Calculated properties

B2AsP in P-4m2, As vacancy, in the growth that favours it most by r²SCAN with HSE06 band edges (remark: further charges may be stable) -> E_f(q = +2, E_F = E_VBM) 5.37 eV, E_f(q = +1, E_F = E_VBM) 4.55 eV, E_f(q = 0, E_F = E_VBM) 5.36 eV, E_f(q = -1, E_F = E_VBM) 7.16 eV, E_f(q = -2, E_F = E_VBM) 9.30 eV